With PBE, we obtain for ordered Ge0.2Si0.8C (I-4m2, tetragonal) (biaxially strained by +2.4% in the (001) plane, cell otherwise fixed) (remark: doubtful) a hole mass (harmonic mean over directions) of 0.531 m_e.
With MS2, we obtain for LuAgNF (R3m) a hole mass (harmonic mean over directions) of 2.961 m_e.
With r2SCAN, we obtain for ordered AlP0.4As0.6 (R3m, rhombohedral) (biaxially strained by +1% in the (0001) plane, cell otherwise fixed) a hole mass (harmonic mean over directions) of 0.307 m_e.
With PBEsol, we obtain for BeAgN (P2_1/c, monoclinic) a hole mass (harmonic mean over directions) of 0.719 m_e, a shear modulus (Hill average) of 39.90 GPa, a Young's modulus (Hill average) of 107.5 GPa, a Poisson's ratio (Hill average) of 0.347 and a longitudinal speed of sound in a polycrystal of 5.191 km/s.
With PBE+D3(BJ), we obtain for ordered In0.5Ga0.5S0.125Se0.875 (Pm, monoclinic) a hole mass (harmonic mean over directions) of 0.160 m_e.
With LDA, we obtain for SnTiHf4Si2O16 (P-4m2, tetragonal) a hole mass (harmonic mean over directions) of 7.569 m_e.
Calculations on TaSbO5 (Pm, monoclinic) with r2SCAN yield a hole mass (harmonic mean over directions) of 2.071 m_e.
With r2SCAN, we obtain for Ta2SrBa3O9 (P6_3/mmc, hexagonal) (-2.4% (10-10) biaxial strain) (remark: doubtful) a hole mass (harmonic mean over directions) of 2.925 m_e.
Calculations on ordered Hf0.4Zr0.6O2 (I4/mmm, tetragonal) (biaxially strained by +2% in the (001) plane, cell otherwise fixed) with PBEsol yield a hole mass (harmonic mean over directions) of 0.700 m_e, an energy relative to the unstrained cell of 16.57 meV/atom and a mean in-plane stress, positive in tension of 12.37 GPa.
Calculations on GeIn3SbS7 (P3m1, trigonal) with rVV10 (remark: doubtful: the gap is so narrow that the bands may be inverted) yield a hole mass (harmonic mean over directions) of 0.479 m_e.
Calculations on InSc5N6 (P2/m, monoclinic) (+1.6% (001) biaxial strain) with PBEsol yield a hole mass (harmonic mean over directions) of 0.423 m_e, an energy relative to the unstrained cell of 8.133 meV/atom and a mean in-plane stress, positive in tension of 7.171 GPa.
Calculations on InCsClBr (P4mm, tetragonal) with PBEsol (remark: doubtful) yield a hole mass (harmonic mean over directions) of 1.253 m_e.
Calculations on ordered Na0.5Li0.5NbO3 (R3, rhombohedral) (-3% axial strain in the [0001] direction) with LDA yield a hole mass (harmonic mean over directions) of 2.914 m_e.
With GFN1-xTB (tight binding), we obtain for ordered MoS1.25Se0.75 (Pm, monoclinic) (+1.6% (001) biaxial strain) a hole mass (harmonic mean over directions) of 1.524 m_e.
With PBEsol+U, we obtain for tausonite (TiSrO3) (remark: doubtful) a hole mass (harmonic mean over directions) of 1.122 m_e.
Calculations on Sn2AuRhZr2 (R3m, rhombohedral) with PW91 yield a hole mass (harmonic mean over directions) of 0.573 m_e.
With r²SCAN+D3(BJ), we obtain for S (P3_221, trigonal) a hole mass (harmonic mean over directions) of 1.445 m_e.
Calculations on Nb2SrO6 (P4/mmm, tetragonal) (+0.75% (001) biaxial strain) with PBEsol (remark: doubtful) yield a hole mass (harmonic mean over directions) of 1.428 m_e.
Calculations on Ti2PbSrO6 (Amm2, orthorhombic) with PBE yield a hole mass (harmonic mean over directions) of 0.642 m_e.
Calculations on Cd2CaP2 (P-3m1, trigonal) (at 6 GPa) with PBE yield a hole mass (harmonic mean over directions) of 0.195 m_e.
Calculations on YSc4GaN6 (Cm) (on the lattice of YSc4InN6) with PBEsol yield a hole mass (harmonic mean over directions) of 0.395 m_e.
With LDA, we obtain for Na2BiSbO6 (R3) a hole mass (harmonic mean over directions) of 4.334 m_e.
With PBEsol, we obtain for GeSi2O6 (C2, monoclinic) (biaxially strained by +3% in the (001) plane, cell otherwise fixed) (remark: doubtful) a hole mass (harmonic mean over directions) of 3.302 m_e.
With PBE, we obtain for Si2GeN4 (P2_1/m, monoclinic) (-1% axial strain in the [010] direction) a hole mass (harmonic mean over directions) of 1.146 m_e.
With r2SCAN, we obtain for KLuS2 (R-3m) (at 2 GPa) a hole mass (harmonic mean over directions) of 0.516 m_e.
With BLYP+D3(BJ)-ATM, we obtain for ScLa3O6 (Cm, monoclinic) (remark: doubtful) a hole mass (harmonic mean over directions) of 2.284 m_e.
With r2SCAN, we obtain for ordered Sn0.5Ge0.5Se0.25Te0.75 (Cm, monoclinic) (-1.5% axial strain in the [001] direction) a hole mass (harmonic mean over directions) of 0.224 m_e.
Calculations on SnNa4O4 (P-1, triclinic) with PBE+D3(BJ) (remark: doubtful) yield a hole mass (harmonic mean over directions) of 6.914 m_e.
With PBE, we obtain for Ge3Hf3N8 (P-6, hexagonal) (-3% (0001) biaxial strain) a hole mass (harmonic mean over directions) of 1.557 m_e, an energy relative to the unstrained cell of 21.16 meV/atom and a mean in-plane stress, positive in tension of -7.126 GPa.
With SCAN, we obtain for trigonal ZrLi2F6 (biaxially strained by +1% in the (0001) plane, cell otherwise fixed) (remark: doubtful) a hole mass (harmonic mean over directions) of 2.219 m_e.
Calculations on pyrochlore Nb2Pb2O7 with LDA yield a hole mass (harmonic mean over directions) of 1.788 m_e.
Calculations on ordered Hf0.25Zr0.5Ti0.25O2 (Pm, monoclinic) with GLLB-SC yield a hole mass (harmonic mean over directions) of 4.077 m_e.